DFT results

With HSE06-D3(BJ) on r2SCAN+rVV10 geometries, we obtain for a bilayer of α-In2Se3 (fourfold side down) in AbBcA AcCbA stacking (sites lettered from the bottom, anions in capitals) (remark: not checked against measurements; a layer's own planes slip at some shifts, so it may keep its form only by symmetry; sensitive to the layer spacing, which this method didn't relax) an energy relative to AbBcA BaAcB stacking of 150.82 meV per unit cell.